SnPbZr2O6 [Pmm2] was studied in MACE-MPA-0 (machine-learned potential) (remark: without LO-TO splitting), where its top zone-centre optical mode equals 664 cm⁻¹.
CoPtPdZn [Pmm2] ((100) in-plane biaxial strain of -1%) was studied in DFT-PBE, where its mean atomic volume equals 13.9 Å³/atom.